Q: What does DD-PBE0 give for missing oxygen atom in amorphous In-Ga-Zn oxide with In, Ga and Zn in the atomic ratio 5:1:3 (168-atom model no. 5) (remark: a learned potential made the glass; not checked against measurements)?
A: The long-range migration enthalpy E_m from the ground-state site, q = +2 is 1.32 eV.

Q: What does B3LYP-D4/C-PCM give for the fourth transition state in the aqueous cleavage of the Si-O bond of Si(NH2)2(OH)-OSiH3 (a cluster model of silicon oxynitride) by acid hydrolysis with H3O⁺ (3 further explicit waters, etchant at 1 mol/L, associative path; at this point: Si-O forms)?
A: The Si–O_LG distance (LG: leaving group) is 1.670 Å, the imaginary-mode frequency ν_i (magnitude) is 93 cm^-1, the Si-O distance (forming bond) is 2.451 Å and the angle θ between the incipient bond and the bond to the leaving group (LG) is 178 degrees.

Q: What does PBEsol give for TiO2:Y,F (rutile, 1 Y_Ti + 1 F_O in 8 f.u.) (most stable of the configurations tested, unstressed, monoclinic Cm, axes as in ideal rutile with a ≤ b) (remark: not checked against measurements; undoped rutile TiO2 comes out much too soft; includes local shifts around the defects)?
A: The mean polar off-centring of titanium along the a axis is 0.057 Å, the polar displacement parallel to b averaged over titanium sites is 0.057 Å, the average Ti polar off-centering along c is 0.004 Å and the ionic polarisation using formal charges is 14.6 μC/cm².

Task: estimate the HSE06 result for the F_O defect in a-In-Ga-Zn-O with a cation ratio of In:Ga:Zn = 2:3:1 (at an O site with original In–O bond lengths of 2.05, 2.08 and 2.11 Å, E_F at the CBM, referenced to ½F2 and ½O2) (remark: a learned potential made the glass; not checked against measurements; one site in one model).
Answer: formation energy in charge state +1 -1.33 eV

Task: estimate the r2SCAN on r2SCAN+rVV10 geometries result for the reaction C=C + HF → C(F)-CH of one molecule with one C=C bond in amorphous hydrogenated carbon (a-C:H) containing 36 at.% hydrogen (C96H54 model) (at one 1.35 Å bond picked as typical, with the attacked C bonded to 3 C, and the double bond's other C to 1 H and 2 C at angles of 120° and 124° to the bond) (remark: the same calculation in r2SCAN+rVV10 missed its lab check on reaction energies; the glass is a bond-switching model).
Answer: reaction energy ΔE referenced to the isolated molecule and the bare glass, negative if favorable 0.04 eV

Task: estimate the HSE06 ΔSCF on r2SCAN+rVV10 geometries result for an N atom (bonded to 2 H and N, and to Si of the surface) of intact adsorbed N2H4 on amorphous SiO2 after drying, with 1.4 free OH/nm² and exposed, strained Si centers (coverage = 0.69/nm2) (remark: not checked against measurements; one small patch, and a learned potential made the glass; the surface is metastable, as it has a lower form).
Answer: N 1s core-level shift with respect to N bound to 2 H and another N in gaseous N2H4 2.54 eV

Task: estimate the r2SCAN ΔSCF result for Sb on Al's site in alpha-Al2O3 in R-3c (charge +2, atom: O with 3 Al at 1.89 to 2.06 Å and 1 Sb at 1.93 Å, 1.9 Å from the defect) (remark: such values missed their lab check).
Answer: O 1s core-level shift relative to the perfect crystal 1.70 eV, O 1s BE shift due to initial-state effects, relative to the perfect lattice 2.14 eV and screening contribution to the O 1s binding-energy shift with respect to the pristine crystal -0.44 eV

Task: estimate the rev-vdW-DF2 result for the reaction Ti(CH3)2Cp2(g) + 2 SiH2Cl2(g) → TiSi2(s) + 12/5 CpH(g) + 4/5 H2(g) + 4 HCl(g) (remark: this method missed its lab check, putting depositions too far uphill).
Answer: electronic reaction energy ΔE_r 4.05 eV, free energy of reaction, ΔG_r, at 200 °C and a partial pressure of 1 bar for each gas 1.15 eV, free energy of reaction, ΔG_r, at 300 °C and a partial pressure of 1 bar for each gas 0.61 eV and free energy of reaction, ΔG_r, at 400 °C and a partial pressure of 1 bar for each gas 0.08 eV